DFT results

1. ZnO (zinc oxide), potassium-for-zinc substitution, charge 0, spin 1/2, about Cs symmetry, nucleus: Zn with 4 O at 1.96 to 1.99 Å, 3.34 Å from the atom with the most spin, mean of 2 alike: PBEsol on HSE06 geometries (remark: another electronic state than HSE06's; the isotropic part lacks core polarization) ⁶⁷Zn isotropic hyperfine interaction A_iso -2.25 MHz, axial component (A∥ − A_iso)/2 of the ⁶⁷Zn hyperfine tensor -0.30 MHz